Simulation summary

Cl on a Cu site at the Σ5 (310)[001] symmetric tilt grain boundary of θ-phase CuAl₂, substituting for Cu on the boundary plane, one solute atom per 0.91 nm² | DFT (r2SCAN) (remark: not checked against measurements; the solute relaxes over 1 Å off that site) | segregation energy from its most stable form, off the lattice sites beside an empty Cu site, in bulk CuAl2 (negative if bound): -0.33 eV